## Au8InSn2 (space group C2/m, no. 12), (100) surface plane, slab thickness = 22.1 Å
PBEsol results
average DOS within approximately ±0.2 eV of the Fermi level: 0.356 states/eV per atom